| crystal | symmetry | case | functional | result |
|---|---|---|---|---|
| CuInSiSe4 | I-4 | - | DFT (LDA) | formation energy -0.41 eV per atom |
| Na4PdPtH4 | Cmmm | - | DFT-HSE06 | density of states within about 0.2 eV of the Fermi level 0.042 states/eV per atom |
| CdSiP2 chalcopyrite | - | +1.2% uniaxial strain parallel to [110] | DFT-r2SCAN | mean transverse strain -0.366 % |
| KAgSO4 | I-4 | - | DFT-PBEsol | mean electron effective mass 0.61 electron masses |